First-principles data

| compound | space group | system | method | result |
|---|---|---|---|---|
| ordered V3W0.5Mo0.5 | Amm2, #38 | - | MACE-MPA-0 (machine-learned potential) | frequency of the lowest Γ-point optical mode (negative values denote imaginary frequencies) 150.4 cm⁻¹ |
| ordered CdS0.6Se0.4 | I-4m2, #119 | [001] axis strained uniaxially by -2% | Stillinger-Weber (force field) | frequency of the lowest Γ-point optical mode (negative values denote imaginary frequencies) 62.77 cm⁻¹ |
| GaAlNa2S4 | I-4, #82 | - | r2SCAN+D3(BJ) | frequency of the lowest Γ-point optical mode (negative values denote imaginary frequencies) 95.07 cm⁻¹; average electronic part of the relative permittivity 4.072; isotropically averaged refractive index n(λ → ∞) 2.018; linear birefringence (e-ray index minus o-ray index) -0.009 |
| Cu2SiS3 | Cmc21, #36 | - | SevenNet-l3i5 (machine-learned potential) | frequency of the lowest Γ-point optical mode (negative values denote imaginary frequencies) 66.61 cm⁻¹ |